r2SCAN+rVV10 run on Rh2CuTi3 (Cmmm) finished: volume = 14.4 Å³/atom
PET-OMAD-S (machine-learned potential) run on Cu2CaSiS4 (I-42m) finished: elastic constant C44 = 24.90 GPa, Poisson's ratio (Hill average) = 0.387, longitudinal speed of sound in a polycrystal = 4.881 km/s, transverse speed of sound in a polycrystal = 2.095 km/s, elastic Debye temperature = 264.3 K